Simulation summary

Q: What does GGA-PBEsol give for Au2 Cu1 Pd1 [#156] (under 8 GPa)?
A: The D(E) averaged from about 0.2 eV below to about 0.2 eV above E_F is 0.394 states/eV per atom.

Task: estimate the AM05 result for LaInPb [I41md].
Answer: D(E) averaged from about 0.2 eV below to about 0.2 eV above E_F 0.628 states/eV per atom

Task: estimate the revPBE result for TaNbN2 [Pmm2].
Answer: D(E) averaged from about 0.2 eV below to about 0.2 eV above E_F 0.055 states/eV per atom

Task: estimate the GGA-PBEsol result for LaB6 (lanthanum hexaboride) [#221] (in the unit cell of CaB6).
Answer: D(E) averaged from about 0.2 eV below to about 0.2 eV above E_F 0.128 states/eV per atom

Task: estimate the WC result for WMoCo6 [P-6m2].
Answer: D(E) averaged from about 0.2 eV below to about 0.2 eV above E_F 0.792 states/eV per atom, spin polarization around the Fermi energy -6.22 % and largest atomic spin magnetic moment 0.329 μ_B

Experiment gives BiFeO3 (R3c) an ordered moment of 3.8 μB (for Fe, approximate).
Q: What does AM05 give for BiFeO3 (BFO) [#161] (ferromagnetic order)?
A: The D(E) averaged from about 0.2 eV below to about 0.2 eV above E_F is 0.608 states/eV per atom, the spin polarization around the Fermi energy is -62.58 % and the largest atomic spin magnetic moment is 2.836 μ_B.

Q: What does GGA-PBE give for Mo2 Nb1 Ti1 [#10]?
A: The D(E) averaged from about 0.2 eV below to about 0.2 eV above E_F is 1.131 states/eV per atom and the mean Fermi velocity ⟨v_F⟩ is 3.955 10⁵ m/s.

Q: What does PW91 give for hcp yttrium [#194]?
A: The D(E) averaged from about 0.2 eV below to about 0.2 eV above E_F is 1.929 states/eV per atom and the mean Fermi velocity ⟨v_F⟩ is 2.893 10⁵ m/s.